Simulation summary

1. Si(001)–HfO₂ interface, added B atom (bonded to 1 O at 1.36 Å and 2 Si at 2.08 Å; 0.9 Å into the Si from the interface) at a Si dangling bond (backed by two Si and one O) with B in place of the Si (charge 0; 0.9 Å into the Si from the interface) in a stack: HSE06 (remark: one small model of the interface) ground-state IAO charge of B 0.04 e